Compound	Space group	Theory	Formation energy per atom [eV/atom]
PrMg$_2$Au$_4$	I4/mmm, No. 139	r2SCAN+rVV10	-0.72
H$_3$PO	R3m, No. 160	r2SCAN+D4	-0.57